Computed values

| Crystal | Symmetry | Method | E$_{form}$ [eV per atom] |
|---|---|---|---|
| LaCuZnAl2 | I-4m2 | PBEsol | -0.4 |
| Hf3TiC2N2 | P4mm | BEEF-vdW | -1.3 |